DFT results

Mo(110) (clean surface), surface Mo atom (bonded to 10 Mo, and to Cl and Hf of the adsorbate; level with the adsorbate-free surface's top heavy atom; one of 2 alike) beside intact adsorbed HfCp2Cl2, adsorption density 0.89 nm⁻²
functional: RPBE ΔSCF on r²SCAN+rVV10 geometries
remark: its lab check passed, but had no case like this; at best metastable, as a reacted form is lower
Mo 3d5/2 core-electron binding energy (CEBE) from EF on a scale anchored to one measured line: 227.76 eV
ΔEB(Mo 3d5/2) relative to the substrate line: -0.13 eV